Within DFT (PBEsol), an ordered alloy with Ge on 1 of 16 Cu sites in Cu (Fm-3m) (neutral Cu15Ge cell of symmetry Im-3m) is found to have a mean lattice parameter ⟨a⟩ (host-cell basis) of 3.585 Å. Within DFT (r2SCAN), an ordered alloy with Bi on 1 of 8 P sites in InP (F-43m) (neutral In8P7Bi cell of symmetry F-43m) is found to have a mean lattice parameter ⟨a⟩ (host-cell basis) of 6.011 Å. Within DFT (r2SCAN), an ordered alloy with V substituting for 1 of 16 Ru atoms in Ru (#194) (modeled as electrically neutral Ru<sub>15</sub>V in a P-6m2 cell) is found to have a mean lattice parameter ⟨a⟩ (host-cell basis) of 2.701 Å and an average c-axis length normalized to the host unit cell of 4.264 Å. Within DFT (PBEsol), an ordered alloy with B on 1 of 8 Ga sites in GaN (P63mc) (wurtzite structure, neutral Ga7BN8 cell of symmetry P3m1) is found to have a mean lattice parameter ⟨a⟩ (host-cell basis) of 3.111 Å and an average c-axis length normalized to the host unit cell of 5.054 Å.